Simulation summary

When W3Al (Pm-3n) (on the lattice of V3Al) is calculated with rVV10, the density of states within about 0.2 eV of the Fermi level is 0.364 states/eV per atom.

When TiV3O8 (Pmmm) is calculated with DFT (PBEsol), the volume is 9.8 Å³/atom.

We ran PET-OMAD-S+D3(BJ) (machine-learned potential) on GeSi3O8 (Cmmm) ((001) in-plane biaxial strain of +1.6%) and found that its energy relative to the unstrained cell is 6.058 meV/atom and its mean in-plane stress, positive in tension is 7.187 GPa.

We ran DFT (PBEsol) on Mg2SiO4 (P-3m1) (-3% biaxial strain in the (10-10) plane) and found that its lowest optical phonon at the zone centre (negative if imaginary) is 144.1 cm⁻¹.